PBE gives the B-phase vanadium dioxide (001) surface (6.2 Å thick layer) an E_surf of 0.41 J/m². PBE gives a two-dimensional structure of Mg4CaZnCl12 (remark: doubtful: it includes the strain energy of another functional's geometry) an alloy formation energy referenced to the corresponding Mg2CaCl6 and Mg2ZnCl6 sheets of 1.291 meV/atom. PET-OMat-S+D3(BJ) (machine-learned potential) gives a two-dimensional structure of HfZrP2Cl2 [No. 6] (2-layer slab) a cleavage energy E_cl of 0.40 J/m². r2SCAN predicts that a Cd_Ga center (site 2 of 3) in Pt4AlGa7 [No. 215] (1-in-28 replacement) has a unit cell dimension a of 5.944 Å, an average distance from the dopant site to its 4 nearest neighbors of 2.728 Å and a change in cell volume per atom of 0.754 %. r2SCAN predicts that a P_S center (site 4 of 4) in iridium disulfide [No. 62] (1-in-32 replacement) (remark: doubtful: it includes the strain energy of another functional's geometry) has a substitution energy E_sub of 0.70 eV. PBE gives a Vac_Sr (q = 0) center in tetragonal strontium titanate [No. 140] (30-site supercell) a mean outward relaxation of the nearest neighbours around the defect of 0.045 Å and a largest host-atom relaxation distance of 0.228 Å. PBEsol gives the (11-20) surface of NaAgClBr [R3m] (6.1 Å film) an ionisation energy of 5.28 eV. PBE predicts that In [R-3m] has a DOS near E_F (about ±0.2 eV) of 0.421 states/eV per atom and an average Fermi velocity of 14.58 10⁵ m/s. PBE+D3(BJ) gives a sheet of Sn2PtS4Se2 [C2/m] (1 layer) an average nearest-neighbor distance ⟨d_NN⟩ of 2.493 Å, a vertical height h between the lowest and highest atoms of 3.028 Å, a unit cell dimension a of 3.686 Å and a lattice constant b of 19.04 Å. LDA predicts that the In3P2As (11-20) surface [No. 156] (4.2 Å thick layer) has an E_surf of 0.61 J/m². PBE gives a (001) slab of hafnium oxide (roughly 8 Å in thickness, outermost O sites occupied by S) an ionisation energy of 6.76 eV. PBE predicts that a (010) slab of gallium(III) selenide (roughly 12 Å in thickness, outermost Se sites occupied by S) has an average nearest-neighbor distance ⟨d_NN⟩ of 2.367 Å, a vertical height h between the lowest and highest atoms of 10.02 Å and a shortest interatomic distance between a substituted site and the remainder of the film of 2.224 Å. GW (G₀W₀@PBE) predicts that GaBNAs [No. 187] has a computed energy gap of 0.80 eV. r2SCAN gives the (010) surface of RbCuBr3 [Pbcn] (12.2 Å film) (remark: not the ground state) an ionisation energy of 5.35 eV. PBEsol predicts that a neutral S-on-Mo antisite in a sheet of MoS2 (under -2.4% of biaxial strain in its plane, 36-atom cell, S-rich) (remark: doubtful: it includes the strain energy of another functional's geometry) has an E_form of 3.46 eV. WC predicts that a Sb_W center in TaWN2 [No. 25] (with 25% antimony) has a DOS near E_F (about ±0.4 eV) of 0.334 states/eV per atom.